Computed values

Ir3ZrY2 (space group P4/mmm, No. 123)
functional: v2-sregTM
mean density of states in a window of roughly ±0.2 eV centred on E_F: 0.479 states/eV per atom

MnCdNa2Cl6 (space group R3, No. 146)
functional: rMS-RPBEl
conduction-band effective mass: 0.48 m₀

RuW2B2 (space group P4/mbm, No. 127)
functional: SevenNet-0 (machine-learned potential)
bulk elastic modulus: 343 GPa

Nb2ZrN (space group P4/nmm, No. 129)
functional: PET-OMat-S (machine-learned potential)
formation enthalpy: -0.86 eV atom⁻¹